Sn4S5Se3 (space group Cm) by PBEsol → mean interatomic distance between selenium and its 3 nearest neighbouring atoms 2.699 angstrom